Computed values

At the transition-state theory on rev-vdW-DF2//r2SCAN+rVV10 level, the reaction [C5H4N]* + HfCl4 → Cl* + [C5H4N]HfCl3* at a full inhibitor layer of pyridine (bound by pyridine → C5H4N* + ½ H2; 4.7 per nm²), less one molecule per cell, on bare Cu(111) surface (lateral cell area 1.48 nm², under 10 Pa of gas) (remark: not checked against measurements; from a constrained structure, not a true saddle; with estimated vibrations) shows a log10(k/s⁻¹) from the adsorbed state at 250 °C of -1.1.

At the rev-vdW-DF2 level, solid Cd(Me)2 (crystal of discrete molecules packed in P21/c, 4 f.u. in the primitive cell) shows a ρ of 2.452 g/cc, a lattice constant along the unique axis of 7.695 Å and a lowest non-acoustic phonon frequency at the Gamma point of 23 cm^-1.

According to PBE0-D3(BJ) on a saddle from the learned potential OrbMol-v2, the homogeneous gas-phase silylation step MoOF4 + Si2H6 → MoO(SiH3)F3 + SiH3F (remark: not checked against measurements; DFT didn't confirm this saddle) has an electronic energy of the singlet transition state relative to the separated reactants of 119.7 kJ/mol.

According to rev-vdW-DF2, the reaction Ru(tmm)(CO)3(g) + 5/2 HCHO(g) → Ru(s) + 2 C2H4(g) + 11/2 CO(g) + 3/2 H2(g) (tmm: trimethylenemethane) (remark: this method missed its lab check, putting depositions too far uphill) has a reaction energy (electronic) of 3.73 eV, a reaction free energy at 200 °C with each gas at 1 bar of -0.57 eV, a reaction free energy at 300 °C with each gas at 1 bar of -1.36 eV and a reaction free energy at 400 °C with each gas at 1 bar of -2.14 eV.

According to RPBE//rev-vdW-DF2, the surface reaction Mo(NH2)Cl(ads) + H(ads) → Mo(NH2)(ads) + HCl(ads) on Mo/N-terminated β-Mo2N(001) (remark: the program warned about an electronic state; the saddle is only one stage's, and another may be higher; DFT didn't follow the whole path) has an activation barrier from reactants adsorbed at infinite separation of 2.92 eV.

According to r2SCAN+rVV10, wurtzite-structure AlN with 8.33% of its cation sites occupied by Ga (fully relaxed, single Al44Ga4N48 SQS) has an ε⊥^S (static, E ⊥ c) of 7.89 and a κ33 (static, fixed strain) of 9.23.

At the ωB97M-V//ωB97X-D3(BJ) level, the reactant-complex minimum on the gas-phase potential energy surface for the protolysis IrF6 + (CH3)3CNH2 → Ir((CH3)3CNH)F5 + HF (S = 3/2) (remark: not checked against measurements; strong spin-orbit coupling is left out) shows an enthalpy at 298 K with respect to the infinitely separated reactants of -122.7 kJ/mol.

According to HSE06 on r2SCAN geometries, an In atom (bonded to 6 O at 2.10 to 2.31 Å) in a-InGaZnO4 model prepared by cooling at 3 K/ps (quenched, defect-free, sample ID 8) (remark: such values missed their lab check, which had only other elements; a learned potential made the glass) has a ¹¹⁵In NMR quadrupolar coupling parameter C_Q of -283 MHz.

At the HSE06 level, substitutional copper on the zinc site (CuZn) in inverse spinel Zn2SnO4 in P4122 (at the 4a Wyckoff position with 6 O nearest neighbours, average distance 2.13 Å) (remark: this charge state isn't settled) shows a r_min(Cu–O), charge state q = +1 of 1.98 Å, an off-center distance of the Cu dopant, charge state +1 of 0.09 Å, a r_min(Cu–O), charge state q = 0 of 2.01 Å and an off-center distance of the Cu dopant, charge state 0 of 0.06 Å.

At the a collision-limit estimate on CCSD(T)//PBE0-D3(BJ) level, the gas-phase reaction InCl(NH2)2 → In(NH2)2 + Cl (remark: not checked against measurements) shows a log10 k∞ (s⁻¹), upper bound, 200 °C of -26.3, a log10 k∞ (s⁻¹), upper bound, 300 °C of -18.8 and a log10 k∞ (s⁻¹), upper bound, 400 °C of -13.5.

According to ωB97M-V/SMD//B3LYP-D4, the aqueous Sc–O cleavage intermediate of Sc(OH)2(H2O)-OSc(OH)2(H2O) (cluster model for Sc2O3) with F⁻ as the attacking species (3 further explicit waters, etchant at 1 mol/L, a path on which the metal first binds the new group; at this point: with the bond whole and a new group other than water on the metal) has a bond order (Wiberg) of the Sc–O linkage to the departing fragment of 0.38, an IAO partial charge of the central Sc of 1.34 e, a q_IAO(leaving O) of -0.88 e and a WBI(Sc–F, new bond) of 0.59.

According to DD-RSH-CAM, a titanium interstitial (Ti_{i}) in sinoite (Si2ON2) (remark: a lower state may be missing; less sure for a partly filled d or f shell; the host's gap may be too wide; this method missed its lab check) has an E(+3/+2) - E_VBM of 1.39 eV, an E_CBM - E(+3/+2) of 6.71 eV, an E(+2/+1) - E_VBM of 4.98 eV, an E_CBM - E(+2/+1) of 3.13 eV, an E(+1/−1) - E_VBM of 6.09 eV and an E_CBM - E(+1/−1) of 2.02 eV.

At the r2SCAN-D4//ωB97X-D3(BJ) level, the gas-phase dissociative electron attachment e⁻ + CoI(CO)3 → Co(CO)3⁻ + I (remark: not checked against measurements; the double hybrid and the other functionals disagree; a ground state's spin is unsure) shows a minimum energy thermochemically required for the reaction at 0 K of 0.17 eV.

According to HISS, a Ge dangling bond (backed by two Ge and one O) with added Cl near the interface of Al2O3 on Ge(001) (0.8 Å into the Ge from interface 1, the upper (001) face of Ge against Al2O3) (remark: one site in one model; shallow levels aren't counted; a lower structure may be missing) has a charge state stable for all Fermi levels in the Ge band gap of 0.00 e.

According to LDA, monoclinic P21/c HfO2 co-doped with Al (12.5%) and Nb (12.5%) on the cation sublattice (fully relaxed, single Hf24Al4Nb4O64 SQS) (remark: not checked against measurements) has a total energy relative to the ferroelectric orthorhombic phase (Pca21) of -61.1 meV per formula unit.

At the rev-vdW-DF2 level, an adlayer of CH on Si-terminated tetragonal MoSi2(112) (1.24 nm² cell) (remark: the surface itself rearranges; at best metastable in rev-vdW-DF2) shows a work function Φ at 11.3 nm⁻² of 3.74 eV and an adsorbate Bader charge, averaged over the adlayer, at 11.3 adsorbates/nm² of -1.79 e.

According to r2SCAN+rVV10, tetragonal (P42/nmc) ZrO2 co-doped with 3.12 at.% Ca and 6.25 at.% Nb (cation basis) (fully relaxed, single Zr29Nb2CaO64 SQS) has an average Bader charge of Nb of 2.84 e, an average Bader charge of Zr of 2.70 e, an average Bader charge of Ca of 1.59 e and an average Bader charge of O of -1.34 e.

According to transition-state theory on r2SCAN-D4//PBE0-D3(BJ), the gas-phase reaction Al(iPr-amd)3 + H2O → Al(OH)(iPr-amd)2 + HiPr-amd (iPr-amd: N,N'-diisopropylacetamidinato) (remark: not checked against measurements; the barrier from the reactants' complex may be much higher) has a log10 of the reaction frequency per molecule (s⁻¹) in 100 Pa of co-reactant at 200 °C of -3.1, a log10 of the reaction frequency per molecule (s⁻¹) in 100 Pa of co-reactant at 300 °C of -2.2 and a log10 of the reaction frequency per molecule (s⁻¹) in 100 Pa of co-reactant at 400 °C of -1.6.

According to HSE06 ΔSCF on r2SCAN+rVV10 geometries, a surface O atom (bonded to Si, and to Ga of the adsorbate; accepting an H bond from O; 0.4 Å below the adsorbate-free surface's top heavy atom) beside the adsorbed product of the step O-H* + GaEt3 → O-GaEt2* + C2H6 on α-cristobalite SiO2(101) slab with single (Q3) silanols at a coverage of 4.9 nm⁻² (coverage = 0.61/nm2) (remark: its lab check passed, but had no case like this; the product may have lower forms) has an EB(O 1s) (adsorbate-free surface E_vac = 0, calibrated to one experimental line) of 536.33 eV and a binding energy offset of the oxygen 1s photoemission peak from the substrate's own peak of -1.62 eV.

According to transition-state theory on rev-vdW-DF2//r2SCAN+rVV10 (no better than guessing on published processes), the initial uptake of RuO4 after the inhibitor benzotriazole (100 Pa; a full layer wherever it stays) on bare Ru(0001) surface versus a methylated amorphous SiO2 surface used to model SiOCH, with 2.8 Si-CH3 and 1.4 OH per nm² (precursor pressure of 10 Pa) (remark: this method missed its lab check on sticking probabilities; first steps on ideal surfaces, not a film's selectivity; one patch of a glass that a learned potential made; the slab may have a lower form; this approach missed its lab check on selectivity; uptake on Ru(0001) may be too high; uptake on SiOCH may be too low) has a log10 of the ratio of the uptake rate on Ru(0001) to that on SiOCH at 150 °C of 13.8, a log10 of the ratio of the uptake rate on Ru(0001) to that on SiOCH at 250 °C of 11.9 and a log10 of the ratio of the uptake rate on Ru(0001) to that on SiOCH at 350 °C of 10.6.

At the PBEsol on HSE06 geometries level, a molybdenum interstitial (Mo_{i}) in monoclinic HfO2 in P21/c (charge -1, spin 1/2, about C1 symmetry, nucleus: Mo with 5 O at 2.12 to 2.36 Å and 3 Hf at 2.53 to 2.82 Å, part of the defect and with the most spin) shows a Voronoi spin population of the atom of 0.764 electrons.

At the PBEsol level, amorphous Pt2Si (a-Pt2Si) (structure obtained by quenching the liquid) (remark: even the perfect host changes shape in PBEsol, so it may not keep this structure; a learned potential made the glass) shows a smallest distance between two silicon atoms of 2.70 Å, a min. Si-to-Pt NN distance of 2.30 Å and a smallest distance between two platinum atoms of 2.62 Å.

At the ωB97X-D3(BJ) level, gaseous HfF4(OMe2) (name: (dimethyl ether)tetrafluorohafnium) shows a zero-point energy EZP of 2.468 eV.

According to rev-vdW-DF2, an ordered monolayer of the carboxylic acid C13H26O2 (R-COOH → RCOO* + ½ H2, R = dodecyl) on pristine W(110) (coverage 3.54 molecules nm⁻², 1 per surface cell) (remark: not checked against measurements) has a work function of the surface without the monolayer of 5.07 eV.